Computed values

1. NbSn2PtS8 [P2/m], sheet, 2 layers: rVV10 (remark: doubtful) N(E) within ~0.2 eV of EF 0.331 states/eV per atom
2. Zr4NiGe(100) slab [I422, No. 97], 6.5-Å-thick slab: HSE06 N(E) within ~0.2 eV of EF 0.628 states/eV per atom
3. K2MgCoH6(11-20) slab [P-3m1, No. 164], 11.5-Å-thick slab: SG4 N(E) within ~0.2 eV of EF 0.305 states/eV per atom
4. NbRu2RhAl2(110) slab [P4mm, No. 99], 6.5-Å-thick slab: r²SCAN N(E) within ~0.2 eV of EF 0.663 states/eV per atom
5. AgIn(10-10) slab [P6/mmm, No. 191], 8.2-Å-thick slab: r2SCAN+SOC (remark: doubtful) N(E) within ~0.2 eV of EF 0.324 states/eV per atom
6. Nb3WMo8 [Immm], (001) surface, 14.2 Å film: r²SCAN N(E) within ~0.2 eV of EF 0.670 states/eV per atom
7. Ag3Cu [R-3m, No. 166]: HSE06 N(E) within ~0.2 eV of EF 0.230 states/eV per atom, mean Fermi speed 15.05 10⁵ m/s
8. Ti2CoGa [P4/mmm]: PBEsol N(E) within ~0.2 eV of EF 1.150 states/eV per atom, mean Fermi speed 1.971 10⁵ m/s, shear modulus (VRH average) 52.40 GPa, VRH-averaged elastic modulus E 140.9 GPa, elastic stiffness coefficient c11 230.5 GPa, elastic stiffness coefficient c12 103.0 GPa
9. Lu2BiO2, thin (101)-oriented layer, ~7 Å thick, indexed on the ordered crystal's axes: N12 N(E) within ~0.2 eV of EF 0.204 states/eV per atom
10. TiV6Mo5, thin (010)-oriented layer, slab thickness ca. 13 Å, Miller indices {110} in the underlying cubic lattice, W substitution at the outermost V positions: LDA N(E) within ~0.2 eV of EF 0.884 states/eV per atom
11. MgRh2Zn2(100) slab [P4/mbm, No. 127], 13.8-Å-thick slab: r²SCAN N(E) within ~0.2 eV of EF 0.405 states/eV per atom
12. Ta2BSe2 [R-3m, No. 166], two-dimensional structure, 1-layer-thick film: rVV10 N(E) within ~0.2 eV of EF 0.370 states/eV per atom
13. Co2Pt2Cu3(001) slab [C2/m, No. 12], 11.9-Å-thick slab: HISS N(E) within ~0.2 eV of EF 0.276 states/eV per atom, near-EF spin polarization -16.26 %, maximum spin magnetic moment on a single atom 2.506 μ_B
14. ScPd5Zn4 [P4/mmm], (110) surface, 4.5 Å film: r²SCAN N(E) within ~0.2 eV of EF 0.460 states/eV per atom
15. TiRh2Al3(110) slab [P4/mmm, No. 123], 6.2-Å-thick slab: PBEsol N(E) within ~0.2 eV of EF 0.797 states/eV per atom
16. Au2SiTe4 [I-42m, No. 121]: r²SCAN N(E) within ~0.2 eV of EF 0.626 states/eV per atom